Compound & Method & Remark & Result \\
\hline
CuScO2, doped with 10^19.8 cm⁻³ Mg, grown at 1100 °C with anion share 0.45 and copper share 1 and 10^−2 bar of hydrogen, annealed at 400 °C & HSE06 defect energies in mass-action equilibrium & hydrogen from H2 or its compound with the anion, whichever gives it the lower chemical potential & log₁₀ of the free-hole density nh in cm⁻³ 18.92 \\
solid solution of 20 mol% GaSe in InSe, Cd-doped at a level of 10^20.2 cm⁻³, after growth at 650 °C with anion share 0.6 & our DFT code (r²SCAN) & - & log₁₀ of the free-hole density nh in cm⁻³ 18.77; common logarithm of the compensating charge per cubic centimetre 19.78; common logarithm of the solubility per cubic centimeter 18.13; supersaturation (μ − μ_sat) 0.441 eV \\
GaAs, doped with 10^19.5 cm⁻³ Zn, grown at 750 °C with anion share 0.6 and 10^−1 bar of hydrogen, annealed at 400 °C & HSE (33% exact exchange) defect energies with PBEsol corrections in mass action & - & log₁₀ of the free-hole density nh in cm⁻³ 19.50 \\
WS2 with 10^20.6 niobium dopant atoms per cubic centimetre, synthesized at 675 °C with the anion share set to 0.1 & our DFT code (r²SCAN) & - & log₁₀ of the free-hole density nh in cm⁻³ 20.60; supersaturation (μ − μ_sat) 0.333 eV \\
Ge, doped with 10^20.3 cm⁻³ Ga, grown at 700 °C with 10^−2 bar of hydrogen, annealed at 675 °C & VASP (PBEsol with hybrid band edges) & - & log₁₀ of the free-hole density nh in cm⁻³ 20.30; common logarithm of the solubility per cubic centimeter 20.49 \\
GaSb grown in a hydrogen ambient (10^−1 bar, 700 °C, anion share 0.9) with Be at a doping level of 10^20.1 cm⁻³ and given a post-growth anneal at 400 °C & VASP (PBEsol) & - & log₁₀ of the free-hole density nh in cm⁻³ 20.10; acceptor ionization energy EA 0.0100 eV; common logarithm of the solubility per cubic centimeter 20.53; supersaturation (μ − μ_sat) -0.277 eV \\
4H-SiC sample with 10^20.1 aluminum impurity atoms per cubic centimeter, grown at an anion share of 1 and a temperature of 2200 °C & our DFT code (r²SCAN) & - & log₁₀ of the free-hole density nh in cm⁻³ 19.57; common logarithm of the compensating charge per cubic centimetre 15.42; supersaturation (μ − μ_sat) -0.588 eV \\
CuI with 10^20.7 lithium dopant atoms per cubic centimetre, synthesized at 150 °C with the anion share set to 0.85 & VASP (PBEsol with hybrid band edges) & - & log₁₀ of the free-hole density nh in cm⁻³ 18.61; acceptor ionization energy EA 0.150 eV; common logarithm of the compensating charge per cubic centimetre 15.49; common logarithm of the solubility per cubic centimeter 21.03; supersaturation (μ − μ_sat) -0.0280 eV \\